Calculated properties

With HSE, we obtain for the (100) surface of InAl2NP2 [I-4m2] (5.6 Å film) an ionization energy of 5.01 eV.